DFT results

crystal; space group; case; method; remark; result
Gd₂Ru₂O₇ (gadolinium ruthenate); Fd3̄m; neutral gadolinium vacancy (VGd), gadolinium-rich environment; r²SCAN; -; "unrelaxed formation energy 11.06 eV; change of net moment 8 μB"
TiTaN₂; P4/mmm; neutral tantalum vacancy (VTa), tantalum-rich environment; r²SCAN; Another defect let the crystal relax to a form that is 3 meV per atom lower, so the crystal may be unstable, though in a metal so small a gain may come from the sampling of k-points; "unrelaxed formation energy 0.86 eV; change of net moment 0.0 μB"
ordered In₁.₅Ga₀.₅O₃; R3̄; neutral gallium vacancy (VGa), Wyckoff 3a, (x, y, z) = (0, 0, 0), Ga-rich chemical potentials; r²SCAN; -; "unrelaxed formation energy 11.09 eV; change of net moment 1 μB"
Ruddlesden-Popper Ba₂ZrO₄; -; neutral oxygen vacancy (VO), Wyckoff position 4e at (0, 0, 0.16), O-rich limit; r²SCAN; -; "unrelaxed formation energy 6.76 eV; change of net moment 0.0 μB"
SrBiS2F; P4/nmm; neutral Bi vacancy, Bi-rich; r2SCAN+rVV10; ends as S on Bi's site beside a vacancy of S; unrelaxed formation energy 5.21 eV
Y₂B₃C₂; Cmmm; neutral yttrium vacancy (VY), yttrium-rich environment; r²SCAN; -; unrelaxed formation energy 4.78 eV
Heusler Ni2TiGa; Fm-3m; neutral Ti vacancy, Ti-rich; r²SCAN; -; "unrelaxed formation energy 2.68 eV; change of net moment 0.0 μB"
Lu₂Si₂O₇ (lutetium pyrosilicate); C2/m; neutral oxygen vacancy (VO), O-rich chemical potential, lattice site 2c, frac. coords. [0, 0, 0.5]; r²SCAN; -; "unrelaxed formation energy 6.71 eV; change of net moment 0.0 μB"
NiTi₃S₆; P3̄1c; neutral nickel vacancy (VNi), nickel-rich environment; r²SCAN; -; "unrelaxed formation energy 0.58 eV; change of net moment -0.2 μB"
Nd2Zr2O7; Fd-3m; neutral O vacancy, site 48f at 0.42 0.12 0.12, O-rich; r²SCAN; -; "unrelaxed formation energy 6.77 eV; change of net moment without 4f moments 0.0 μB"
MgZr₂F₁₀; C2/c; neutral fluorine vacancy (VF), 8f position, fractional coordinates 0.09, 0.22, 0.06, fluorine-rich environment; r²SCAN; -; "unrelaxed formation energy 6.21 eV; change of net moment 1 μB"
Ca₃InP₃; Pnma; neutral indium vacancy (VIn), indium-rich environment; r²SCAN; -; unrelaxed formation energy 4.02 eV
Ba₃Al₄O₉; P1̄; neutral oxygen vacancy (VO), Wyckoff 2i, x = 0.04, y = 0.79, z = 0.37, oxygen-rich growth; r²SCAN; -; "unrelaxed formation energy 6.51 eV; change of net moment 0.0 μB"
orthorhombic chrome carbide; -; neutral carbon vacancy (VC), C-rich chemical potential, lattice site 4c, frac. coords. [0.1, 0.25, 0.29]; r²SCAN; -; "unrelaxed formation energy 0.82 eV; change of net moment 3.9 μB"
BN; F-43m; neutral B vacancy, B-rich; r²SCAN; -; "unrelaxed formation energy 8.81 eV; change of net moment 3 μB"
Sr₂InTaO₆; P2₁/c; neutral indium vacancy (VIn), indium-rich environment; r²SCAN; -; "unrelaxed formation energy 10.75 eV; change of net moment 1 μB"
NbPdSi; Pnma; neutral Si vacancy, Si-rich; r²SCAN; -; "unrelaxed formation energy 3.13 eV; change of net moment 0.0 μB"
Gd₃Ga₅O₁₂ (gadolinium gallium garnet); Ia3̄d; neutral oxygen vacancy (VO), oxygen-rich environment; r²SCAN; -; "unrelaxed formation energy 5.56 eV; change of net moment 0.0 μB"
TiSn₄O₁₀; P1̄; neutral oxygen vacancy (VO), Wyckoff 2i, x = 0.29, y = 0.42, z = 0.14, oxygen-rich growth; r²SCAN; -; "unrelaxed formation energy 4.99 eV; change of net moment 0.0 μB"
SrSeO4; P21/c; neutral O vacancy, site 4e at 0.41 0.22 0.12, O-rich; r²SCAN; -; "unrelaxed formation energy 1.79 eV; change of net moment 0.0 μB"
Zr₄Zn₂N; Fd3̄m; neutral zirconium vacancy (VZr), Zr-rich chemical potential, lattice site 16c, frac. coords. [0, 0, 0]; r²SCAN; -; "unrelaxed formation energy 2.26 eV; change of net moment 0.0 μB"
ZnPtF6; R-3; neutral F vacancy, F-rich; r²SCAN; -; "unrelaxed formation energy 3.95 eV; change of net moment 1 μB"
Al₁₁O₁₅N; P1; neutral nitrogen vacancy (VN), nitrogen-rich environment; r²SCAN; -; "unrelaxed formation energy 6.80 eV; change of net moment 1 μB"
ordered Mg₀.₅Zn₀.₅O; P3m1; neutral magnesium vacancy (VMg), magnesium-rich environment; r²SCAN; -; unrelaxed formation energy 10.07 eV